Simulation summary

a-InGaZnO4 at a low density of 4.75 g/cm³, Ga atom (bonded to 4 O; 3.65 Å from the defect) at an O vacancy (charge 0; the missing O was bonded to 1 Ga and 2 Zn; nearest metals Ga at 1.5 Å, Zn at 1.7 Å, Zn at 2.8 Å, In at 3.1 Å and Ga at 3.6 Å) by LAK on r²SCAN geometries (remark: such values missed their lab check; a learned potential made the glass) => C_Q(⁷¹Ga) 20.1 MHz